formula, symmetry, case, functional, result
Be2SnSiAs4, I-4, -0.8% biaxial strain in the (110) plane, r2SCAN, energy relative to the unstrained structure 1.421 meV/atom; half-trace of the in-plane stress tensor (compression negative) -1.411 GPa
BaH2CdO2Cl2, P3m1, -, r2SCAN, me* 0.47 m0
NaICl2, C2/c, -1% (001) biaxial strain, PBE0, frequency of the lowest Γ-point optical mode (negative values denote imaginary frequencies) 31.19 cm-1
CdHg2ZnTeS3, Amm2, -, r2SCAN, density ρ 6.322 g cm⁻³; avg. NN distance rNN 2.485 Å; a 4.230 Å; unit-cell parameter b 8.366 Å; unit-cell parameter c 11.92 Å; average distance between Te and its 4 nearest neighbours 2.697 Å